Calculations on the Sc_Hf–C_O center in monoclinic hafnium dioxide (P2_1/c, no. 14) (charge +2, spin 1/2, on the O site with 3 Hf at a mean 2.08 Å, about C1 symmetry, nucleus: Hf with 6 O at 2.03 to 2.29 Å and 1 C at 2.44 Å, 2.44 Å from the atom with the most spin) with PBEsol on HSE06 geometries (remark: the isotropic part lacks core polarization) yield an isotropic ¹⁷⁷Hf hyperfine coupling a of 63.2 MHz and an axial ¹⁷⁷Hf hyperfine coupling b (A∥ = a + 2b) of 6.55 MHz.